{"formula": "3C-SiC", "sg": "F-43m", "case": "Sb on C's site, charge +1, no free-carrier scattering, 1e20 defects/cm³", "xc": "r2SCAN + T-matrix and Boltzmann transport", "remark": "this method missed its lab check on dopants that give free carriers; the defect's scattering is probably a little low", "mean phonon relaxation rate due to defect scattering at 2 THz [ns⁻¹]": 1.7, "mean phonon relaxation rate due to defect scattering at 3 THz [ns⁻¹]": 22, "mean phonon relaxation rate due to defect scattering at 4 THz [ns⁻¹]": 600, "mean phonon relaxation rate due to defect scattering at 6 THz [ns⁻¹]": 85, "mean phonon relaxation rate due to defect scattering at 8 THz [ns⁻¹]": 120, "mean phonon relaxation rate due to defect scattering at 12 THz [ns⁻¹]": 110}